Crystal	Space group	System	Method	Remark	Result
gallium arsenide	-	Ga$_{\mathrm{As}}$-B$_{\mathrm{Ga}}$, ground-state structure at each charge state q	HSE	-	lowest principal value of the elastic dipole (positive if it expands the crystal) (charge -1, Fermi level at the valence band top) -11.9 eV; middle principal value of the elastic dipole (positive if it expands the crystal) (charge -1, Fermi level at the valence band top) -6.7 eV; highest principal value of the elastic dipole (positive if it expands the crystal) (charge -1, Fermi level at the valence band top) -5.5 eV
uncovered W(100) substrate	-	one impact of a neutral 25 eV He atom, normal impact, aim point at in-plane distances of 1.86 and 1.99 Å from two outermost-layer W atoms, sample at 0 K, depths referenced to the topmost host atom, negative outward	r2SCAN molecular dynamics	one trajectory, not a mean	kinetic energy of the slab (at 12.4 fs) 0.16 eV; kinetic energy of the slab (at 14.9 fs) 0.53 eV; kinetic energy of the slab (at 28.4 fs) 2.07 eV; kinetic energy of the slab (at 50.9 fs) 4.64 eV; kinetic energy of the slab (at 125.9 fs) 7.11 eV; kinetic energy of the slab (at 276.3 fs) 6.18 eV
gas-phase reaction CoCp2 + SiF(OSiH3)3 → CoCpF + Si(OSiH3)3(cyclo[CHCHCHCHCH])	-	second reactant: a molecular model of a fluoride; surface modeled: silica	transition-state theory with Eckart tunneling on r2SCAN-D4//ωB97X-D3(BJ)	not checked against measurements; needs a change of spin, so may be far slower; another path, which needs no crossing of spins, may set the rate	log10 of the rate constant in cm³ molecule⁻¹ s⁻¹ (100 °C, quartet path, high-pressure limit) -40.7; log10 of the rate constant in cm³ molecule⁻¹ s⁻¹ (200 °C, quartet path, high-pressure limit) -35.4; log10 of the rate constant in cm³ molecule⁻¹ s⁻¹ (300 °C, quartet path, high-pressure limit) -32.0; log10 of the rate constant in cm³ molecule⁻¹ s⁻¹ (400 °C, quartet path, high-pressure limit) -29.5
Se-doped 4H-SiC (P6₃mc, 3.0×10²¹ cm⁻³, 6.25% of Si sites substituted)	-	uncharged dopants in a regular array, each on a quasi-cubic site next to 4 carbon atoms, r2SCAN lattice as before doping, mirror-only site symmetry, SOC ignored	TASK on r2SCAN geometries	not checked against measurements; another form is close in energy, and other methods may prefer it	shift of the valence band edge on doping (aligned at the host's cores) -0.045 eV; spectral weight kept by the valence band edge 86 %; share of the valence band edge on Se 3.4 %
magnesium oxide	-	Zr$_{\mathrm{Mg}}$ center, total magnetic moment 0 μB for q = +2 and 1 μB for q = +1	r²SCAN	the carrier changes its orbital on the way; from an extrapolated curve; such barriers missed their lab check, and real ones can be far lower	classical capture barrier from the configuration-coordinate curves (electron capture at charge +2) 0.01 eV
rutile (titanium dioxide)	-	Cu$_{\mathrm{Ti}}$ center, charge -3, atom: O with 2 Ti at 1.87 Å and 1 Cu at 2.01 Å, 2.0 Å from the defect	HSE06 ΔSCF on r2SCAN geometries	such values missed their lab check	core-level O 1s binding-energy shift (relative to the perfect crystal) 0.00 eV
polar orthorhombic (Pca21) Hf0.5Zr0.5O2	-	(011) film at +2% biaxial strain, one quasi-random Hf16Zr16O64 cell, uniform polarization reversal with oxygen crossing the cation planes, through Pbcm	HSE06 on r2SCAN+rVV10 geometries	not checked against measurements	switching barrier 181.7 meV per formula unit
non-crystalline In$_{2}$O$_{3}$	-	In atom (bonded to 6 O at 2.07 to 2.43 Å), defect-free, melt-quenched sample 6	HSE06 on r2SCAN geometries	such values missed their lab check, which had only other elements; a learned potential made the glass	quadrupole coupling C_Q of ¹¹⁵In -364 MHz
a-InGaZnO (In:Ga:Zn = 1:2:1)	-	In atom (bonded to 6 O; 3.52 Å from the defect) at an O vacancy with one H 3.9 Å away (charge -1; as H on metal; the missing O was bonded to 1 In, 2 Ga and 1 Zn; the metals nearest to the vacant site are Ga at 1.8 Å, In at 2.0 Å, In at 2.2 Å, Zn at 2.5 Å and In at 3.2 Å)	LAK on r2SCAN geometries	such values missed their lab check, which had only other elements; a learned potential made the glass; the structure isn't a minimum in HSE06; metals trap two of the electrons, and in HSE06 such forms are almost never as stable as charge +1	quadrupole coupling C_Q of ¹¹⁵In -408 MHz
first transition state in the aqueous cleavage of the Si-N bond of Si(NH2)2F-N(SiH3)2 (a cluster model of silicon nitride) by HO2⁻ (keeping its O-O bond)	-	3 further explicit waters, etchant at 1 mol/L, associative path; at this point: Si-O forms and H transfer	ωB97M-V/SMD//B3LYP-D4	-	Si-N Wiberg bond order (bond to the leaving group) 0.69; intrinsic atomic orbital charge on the central Si 1.80 e; intrinsic atomic orbital charge on the leaving N -1.34 e; Si-O Wiberg bond order (forming bond) 0.20
MoN	Pnma	interstitial S, another low site, S takes a site of N and pushes that atom out, S next to 6 Mo and 6 N, host N displaced off the lattice sites, 0.06 Å from the nearest ideal N site	r²SCAN	-	Bader charge of S -1.05 e; Bader volume of S 13.7 Å³
gaseous methyl isocyanide (CNMe)	-	N atom (bonded to 2 C), isolated molecule	CCSD(T) with a fixed core hole on r2SCAN+rVV10 geometries	-	core-level N 1s binding-energy shift (relative to N bonded to 3 H in gaseous NH3) 1.18 eV